NbTi$_{2}$Sn$_{2}$S$_{10}$ in C2/m, monoclinic, 2D form, 1-layer slab by r2SCAN+SOC → work function 5.89 eV
NiCuSb$_{2}$(11$\bar{2}$0) surface in P$\bar{3}$m1, trigonal, slab thickness = 14.2 Å by LDA → work function 4.79 eV
Ti$_{3}$WRu$_{4}$(11$\bar{2}$0) surface in R$\bar{3}$m, rhombohedral, slab thickness = 6.5 Å by r²SCAN → calculated band gap 0.00 eV
Ba2SbTe5 in I4mm, Sn substituting for Sb, 1 in 4 by r²SCAN → density of states within about 0.4 eV of the Fermi level 0.228 states/eV per atom
Co$_{2}$PtNi$_{2}$, (110)-oriented film, thickness: approx. 7 Å, indexing: ordered cell, substitution: Pd for outermost Pt by PBEsol → mean distance to the nearest neighbour 2.384 Å, height between the outermost atoms 5.811 Å, distance from a replaced site to the nearest atom of the rest of the film 2.648 Å
V$_{2}$GaC MAX phase(10$\bar{1}$0) surface, slab thickness = 10.0 Å by PET-OMat-S (machine-learned potential) → surface energy 2.77 J/m²
TiHfPd6 in P4/mmm by SevenNet-0 (machine-learned potential) → volume 15.7 Å³ per atom
MoO$_{3}$ (molybdenum trioxide) in Pnna, orthorhombic, neutral V$_{\mathrm{O}}$ (next to 1 Mo), in the molybdenum-rich limit, using a cell of 32 atoms by r²SCAN → defect formation energy 1.03 eV
SrPt4Sb6 in C2/c by r²SCAN (remark: doubtful: the gap is so narrow that the bands may be crossed or inverted) → calculated band gap 0.03 eV
Zn$_{3}$S$_{2}$Se in P$\bar{4}$m2, tetragonal, Te$_{\mathrm{Se}}$, 1 of 8 replaced by DD-RSH-CAM → calculated widest gap near the Fermi level 3.093 eV, calculated gap between filled and empty levels 3.093 eV
Sc5Ru4Rh in P4/mmm, Nb substituting for Sc (site 2 of 3), 1 in 20 by r2SCAN+SOC → substitution energy -0.54 eV
Pt$_{5}$In$_{3}$ in Pbam, orthorhombic by PBEsol → energy of formation -0.42 eV per atom
Hf$_{9}$TaNb$_{2}$O$_{3}$ in P$\bar{3}$m1, trigonal by SevenNet-l3i5 (machine-learned potential) (remark: doubtful: the cell and its end members may not have kept one structure) → energy of mixing from Hf3NbO and Hf3TaO in the Pm-3m structure -0.111 meV/atom
Zr$_{3}$N$_{2}$S in P6$_{3}$/mmc, hexagonal, Se$_{\mathrm{S}}$, 1 of 6 replaced by PBEsol → density of states within about 0.4 eV of the Fermi level 0.294 states/eV per atom
Cu$_{2}$TiTe$_{3}$ in P2$_{1}$/m, monoclinic, 2D form, 1-layer slab by rVV10 → energy of formation -0.25 eV per atom
Rb2PdI2Br4 in I4/mmm, neutral Rb vacancy, 36-atom cell, from the pure elements by SevenNet-l3i5 (machine-learned potential) → defect formation energy 3.28 eV
Mg$_{3}$HgTe$_{3}$Se in R3m, rhombohedral by MS2 (remark: doubtful: it includes the strain energy of another functional's geometry) → energy of formation -0.82 eV per atom
Sn3Ge2Se10 in P-1, neutral Ge-on-Sn antisite (site 2 of 2), 30-atom cell, from the pure elements by r2SCAN+D3(BJ) → defect formation energy 0.93 eV
LaBi2Sc3O9 in Cm by LDA → mean electron mass 0.96 electron masses
rutile VO2 in P42/mnm, C substituting for O, 1 in 16 by PBEsol → density of states within about 0.4 eV of the Fermi level 0.517 states/eV per atom, spin polarisation near the Fermi level 60.13 %, net spin moment of the cell 5.901 μB, largest spin moment on one atom 0.831 μB
RaCa$_{2}$As$_{2}$(10$\bar{1}$1) surface in P$\bar{3}$m1, trigonal, slab thickness = 11.2 Å by HISS+SOC → calculated band gap 2.00 eV
ZrTi$_{3}$Pd$_{12}$ in P4/mmm, tetragonal, neutral Zr$_{\mathrm{Pd}}$ (site 1 of 5), 32-site supercell, all Δμ = 0 relative to the elemental phases by r²SCAN → defect formation energy 2.11 eV
Nb4VIr5 in P4/mmm, (101) surface, 11.2 Å film by r2SCAN+SOC → density of states within about 0.2 eV of the Fermi level 0.787 states/eV per atom
LaCuO$_{3}$(100) surface in Pbcm, orthorhombic, slab thickness = 8.0 Å by HISS → electron affinity 3.69 eV